When HoInSnCl6 in P312 is calculated with HSE06 hybrid DFT (remark: 4f levels left out), the theoretical band gap is 4.04 eV.
When Ca₃(BO₃)As in P6₃/mmc is calculated with HSE06 hybrid DFT, the theoretical band gap is 3.05 eV.
We ran HSE06 hybrid DFT on LaPuCd₂Sb₂O₂ in P4mm and found that its theoretical band gap is 1.13 eV.
We ran HSE06 hybrid DFT on CsNpCl₆ in R3̄m and found that its theoretical band gap is 2.67 eV.